First-principles data

Formula  Space group  Functional  Remark  Result
Mo3Mn  Cmmm  DFT-r2SCAN  -  electronic density of states near the Fermi level (within about 0.2 eV) 0.800 states/eV per atom; average electron speed at the Fermi level 4.599 10⁵ m/s; spin polarization near EF -5.66 %; maximum spin magnetic moment on a single atom 3.225 μ_B
Gd3GaO  Pm-3m, #221  DFT-r2SCAN  not the ground state  formation enthalpy -1.46 eV/atom
HfFe4Pd  F-43m  WC  -  magnetization M 1.35 μB per atom
Sr2BiNbO6  R-3, #148  MACE-MPA-0 (machine-learned potential)  -  bulk modulus B0 120 GPa